First-principles data

tetragonal (P42/nmc) Hf0.5Zr0.5O2 doped with 37.5 at.% Sn (cation basis), fully relaxed, single Sn12Hf10Zr10O64 SQS
functional: LDA
remark: not checked against measurements; the cell is held, and may deform if free
average high-frequency dielectric constant ε∞: 5.19

reaction Ru(Me-amd)2(CO)2(g) + 2 H2(g) → Ru(s) + 2 CH3CHNCH3(g) + C2H2(g) + 2 CO(g) + 2 NH3(g), Me-amd: N,N'-dimethylacetamidinate
functional: rev-vdW-DF2
remark: this method missed its lab check, putting depositions too far uphill
reaction energy from total electronic energies: 3.78 eV
ΔG_rxn (200 °C, each gas at 1 bar): 0.68 eV
ΔG_rxn (300 °C, each gas at 1 bar): 0.05 eV
ΔG_rxn (400 °C, each gas at 1 bar): -0.58 eV

an O vacancy near the interface of amorphous ZrO2 on amorphous SiO2, 0.3 Å into the amorphous ZrO2 from interface 1, total charge +1, reaction: H in the O vacancy → the vacancy + H on a nearby anion
functional: r²SCAN + transition-state theory with a kT/h prefactor
remark: one path at one site in one model; may include a change elsewhere in the stack; not checked against measurements
base-10 logarithm of the zero-point-corrected forward rate in s⁻¹ at 125 °C: -12.5
base-10 logarithm of the zero-point-corrected forward rate in s⁻¹ at 400 °C: -1.9

amorphous In-Ga-Zn-O (In:Ga:Zn = 3:1:1), O atom (bonded to 2 In and 1 Zn; 2.99 Å from the defect) at an O vacancy holding one H (charge -1; as H on metal; the missing O was bonded to 2 In and 2 Zn; nearest metals Ga at 1.6 Å, In at 1.6 Å, Zn at 2.1 Å, Ga at 3.2 Å and Zn at 3.4 Å)
functional: r2SCAN
remark: such values missed their lab check; a learned potential made the glass; it may ionize in a larger cell; metals trap two of the electrons, and in HSE06 such forms are almost never as stable as charge +1; the sign means little, as η is near 1
¹⁷O NMR quadrupolar coupling parameter C_Q: -3.23 MHz
asymmetry parameter of the nuclear quadrupole interaction: 0.97

hydroxylated (0001) surface of hexagonal La2O3 with 10.0 OH groups per nm², S atom (in C2H5S; bonded to C, and to 2 La of the surface; accepting an H bond from O) of the adsorbed product of the step OH* + EtSH → SEt* + H2O, at a coverage of 0.83/nm²
functional: r²SCAN+rVV10
remark: one of several forms of this termination; the surface is metastable, as it has a lower form; the product may have lower forms
S-C bond distance: 1.83 Å
closest S–La contact distance to the surface: 3.08 Å
longest adsorbate–surface S–La bond: 3.18 Å
H···acceptor distance of the hydrogen bond accepted from O: 2.40 Å
vertical position with respect to the top non-H surface atom prior to adsorption: 0.8 Å

low-density amorphous InGaZnO4 (5.24 g/cm³), O atom (bonded to 1 In, 1 Ga and 2 Zn; 3.12 Å from the defect) at interstitial H (charge +1; as a hydroxyl; nearest metals Ga at 2.4 Å, Zn at 2.5 Å, Ga at 2.7 Å, Ga at 3.4 Å and Zn at 3.5 Å)
functional: r2SCAN
remark: not checked against measurements; a learned potential made the glass; without the cell's charged background, about 0.2 eV higher per unit of positive charge; with the core hole its sign may differ
O 1s BE shift (initial state only) vs. mean O BE of the defect-free film: 0.85 eV
initial-state O 1s core-level binding energy shift relative to the same atom in the defect-free structure: 0.09 eV

gaseous bis(N,N'-diisopropylacetamidinato)magnesium (Mg(iPr-amd)2), C atom (bonded to 2 N and C; one of 2 alike), isolated, in vacuum
functional: r²SCAN+rVV10
C-N bond distance: 1.33 Å
internuclear distance of the carbon-carbon bond: 1.51 Å

hydrogen-passivated Si(100)-2×1 surface with one hydrogen atom on each dimer atom, etch step H2O2(g) → OH (on the site's neighbour Si) + OH (on the site's own Si), with the surface's Si-Si parted (the first reaction of H2O2 near the Si-O back bond of (*O)2(*SiH)SiH; O inserted in two of its back bonds), simulation cell of 1.18 nm²
functional: transition-state theory on rev-vdW-DF2//r²SCAN+rVV10
remark: r2SCAN+rVV10 missed its lab check on barriers; another bond may react more easily
log10 reaction rate (s⁻¹ per free site, from gas, 1 Torr, 25 °C): 1.5
log10 reaction rate (s⁻¹ per free site, from gas, 1 Torr, 250 °C): 1.8
log10 reaction rate (s⁻¹ per free site, from gas, 1 Torr, 600 °C): 2.2
log10(k/s⁻¹) for barrier crossing from the adsorbed state at 25 °C: 7.8
log10(k/s⁻¹) for barrier crossing from the adsorbed state at 250 °C: 9.8
log10(k/s⁻¹) for barrier crossing from the adsorbed state at 600 °C: 10.9